Simulation summary

* thallium tungsten oxide Tl4WO5 (I4, #79): hybrid DFT (HSE06) theoretical minimum vertical gap between the valence and conduction bands 3.11 eV, mass density 9.62 g/cm^3, energy above the convex hull of competing phases 21 meV/atom